First-principles data

* Co2Fe2Ga2NiRh (P-4m2): PBEsol aggregate shear-wave velocity VS 2.326 km/s, θD from the mean sound velocity 343.4 K
* thorium tin selenide ThSnSe3 (P21/m): PBEsol aggregate shear-wave velocity VS 1.959 km/s, θD from the mean sound velocity 215.6 K
* Fe2PdAlC (P4/mmm): LDA (remark: doubtful) aggregate shear-wave velocity VS 3.165 km/s, θD from the mean sound velocity 475.6 K
* Pt2Cu2Mn (R-3m): PBEsol (remark: not the ground state) aggregate shear-wave velocity VS 2.304 km/s, θD from the mean sound velocity 323.6 K
* InAlPAs (P3m1): PBEsol aggregate shear-wave velocity VS 2.802 km/s, θD from the mean sound velocity 322.6 K
* CoGe2Hf2NiSi2 (P1), ordered P1 structure with 50% unlike-atom pairs: PET-OMat-S (machine-learned potential) aggregate shear-wave velocity VS 1.998 km/s, θD from the mean sound velocity 272.8 K
* AgAlGeO4 (C2): MACE-MPA-0 (machine-learned potential) aggregate shear-wave velocity VS 2.464 km/s, θD from the mean sound velocity 332.5 K
* Y2ScInN4 (Fmmm): PET-OMat-S (machine-learned potential) aggregate shear-wave velocity VS 4.130 km/s, θD from the mean sound velocity 572.1 K
* Au3NbSe3Te (R3m): PBEsol aggregate shear-wave velocity VS 1.534 km/s, θD from the mean sound velocity 168.6 K
* Mn5Tl2Al (I4/mmm): PBEsol (remark: not the ground state) aggregate shear-wave velocity VS 2.247 km/s, θD from the mean sound velocity 307.5 K
* TiMnFePt intermetallic (F-43m): r2SCAN (remark: doubtful) aggregate shear-wave velocity VS 2.363 km/s, θD from the mean sound velocity 327.1 K
* MnIrZn4 intermetallic (C2/m): PBEsol aggregate shear-wave velocity VS 2.717 km/s, θD from the mean sound velocity 380.0 K